First-principles data

| Crystal | Space group | Case | Method | Mean atomic volume [Å3/atom] |
|---|---|---|---|---|
| triclinic In2Bi2S5O | No. 1 | (010) biaxial strain, ε = -0.75% | r²SCAN | 23.3 |
| monoclinic CdAg2GeS2Te2 | No. 5 | - | SOGGA | 25.8 |